Simulation summary

| Compound | System | Functional | Remark | E_rem, lowest value among the sites found, any ligands sourced from the surface [eV] |
|---|---|---|---|---|
| H-capped Ge(111) (H:Ge = 1:1 in the top layer) carrying 1.6 adsorbed O per nm² | removal of one surface atom as Ge(g), 1.25 nm² surface cell | r2SCAN+rVV10 | not checked against measurements; an upper bound | 5.61 |
| H adsorbed on clean Ag(111), coverage 13.9 nm⁻² | removal of one surface atom as Ag(g), 0.86 nm² surface cell | rev-vdW-DF2//r2SCAN+rVV10 | not checked against measurements; an upper bound | 3.19 |